crystal & symmetry & case & functional & result & measured \\
\hline
Sc4InBN6 & Cm & - & PET-OMAD-S (machine-learned potential) & softest optical mode frequency at q = 0 (negative if unstable) -386.3 1/cm & - \\
antimony telluride & C2/c & - & PBE+D3(BJ) & formation energy from the elements -0.02 eV atom⁻¹ & Sb2Te3 (rhombohedral, R-3m): formation enthalpy = -56.5 kJ/mol (298 K) \\
ScAlP2 & P3m1 & - & MS2 & me* 0.82 m_e & - \\
Mg3Sb2 & P-3m1 & -2.25% biaxial strain in the (0001) plane & r2SCAN & strain-induced change in total energy 9.781 meV/atom; ⟨σ∥⟩ (tension positive) -2.753 GPa & - \\
Mg3Ni20P6 & Fm-3m & - & PBE & formation energy from the elements -0.49 eV atom⁻¹ & - \\
AlGaPAs & Pmc21 & at 2 GPa & CHGNet 0.3.0 (machine-learned potential) & average volume per atom 21.4 Å3/atom & - \\
tantalum pentoxide & Cmmm & +1.5% axial strain in the [100] direction & r2SCAN & harmonic mean of the directional hole effective masses 2.214 m_e & - \\
TiPtS2Se2 & P2/m & - & PBE+D3(BJ) & Hill shear modulus 23.83 GPa; modulus of elasticity (Hill average) 60.17 GPa & - \\